DFT results

Task: estimate the HSE06 result for Hf4Fe4Au2Rh2AlIn3 (Fmm2).
Answer: net spin moment 0.7 μB/atom

Q: What does rSCAN give for MoCo5PtAl (Amm2) (remark: doubtful)?
A: The net spin moment is 0.6 μB/atom.

Task: estimate the vdW-DF2 result for monoclinic Sn2TiIn3O6 (C2/c).
Answer: net spin moment 0.0 μB/atom

Q: What does PBEsol give for orthorhombic WHfMn2O8 (Cmmm)?
A: The net spin moment is 0.7 μB/atom.